Computed values

compound	case	functional	theoretical thin-slab band gap with surface states for the starting surface [eV]	highest occupied orbital energy E_HOMO of the unreacted slab (vacuum level at zero) [eV]	slab LUMO energy relative to vacuum before the reaction step [eV]	theoretical thin-slab Eg at the TS including surface states [eV]	theoretical final-state band gap Eg of the thin slab (with surface states, without any gas-phase product) [eV]	position of the slab's highest filled level on the vacuum scale following the reaction and release of any volatile product [eV]
α-cristobalite SiO2(101) with 4.9 single silanols per nm²	reaction O-W(NtBu)2(NMe2)* + H2 → O-WH(NtBu)2* + HNMe2 (co-reactant's ligand exchange; following O-H* + W(NtBu)2(NMe2)2 → O-W(NtBu)2(NMe2)* + HNMe2; the grafted W is bonded to one O of the surface), 1.63 nm² cell	HSE06-D3(BJ)//r²SCAN+rVV10	5.08	-6.15	-1.07	4.19	4.72	-6.88